| Compound | Symmetry | System | Method | Remark | Result |
|---|---|---|---|---|---|
| AlBN2 | P-4m2 | Pb substituting for Al, 1 in 8 | DFT (r2SCAN) | - | lattice constant a 2.836 Å; lattice constant c 4.210 Å; mean distance from the doped site to its 4 nearest neighbours 2.149 Å; change in volume per atom 4.918 % |
| face-centered cubic Au | - | substitutional Pt, 1/27 substitution | MS2 | doubtful | density of states within about 0.4 eV of the Fermi level 0.244 states/eV per atom |
| MnPdSi (manganese palladium silicide) | P-62m, No. 189 | - | WC | - | magnetic moment 1.01 μB/atom |
| LiMoN2 (lithium molybdenum nitride) | Cm, No. 8 | Ru substituting for Mo, +2% biaxial strain in the (10-10) plane (indexed on the ordered cell), 25% Ru doping | AM05 | - | density of states within about 0.4 eV of the Fermi level 0.219 states/eV per atom |